Simulation summary

compound  space group  theory  calculated energy band gap [eV]
trigonal cadmium lead telluride CdPbTe2  #156  HSE06 hybrid DFT  1.16